Calculated properties

Crystal & System & Functional & Remark & Binding energy per atom against isolated adatoms (positive if bound) [eV] & Energy to detach one atom as an isolated adatom [eV] & Energy per atom relative to the bulk metal [eV] & Binding energy per atom against free atoms (positive if bound) [eV] \\
\hline
Re2 on θ-TaN(0001) terminated by a full NH layer in place of the next N & minimum-energy configuration found, non-reacted with the surface & r2SCAN+rVV10 & this method missed its lab check; rests on an intact structure that is metastable against reacting with the surface; the program warned about an electronic state; the slab's magnetism may be an artefact; an idealized termination & 0.63 & 1.26 & 4.07 & 3.89 \\